Calculated properties

[PBEsol+U] triclinic AgBiFe₂O₆(O₂) (P1, triclinic) (remark: without LO-TO splitting): ω_max(Γ) = 987 cm^-1
[r2SCAN] WAlB MAB phase (remark: without LO-TO splitting): ω_max(Γ) = 749 cm^-1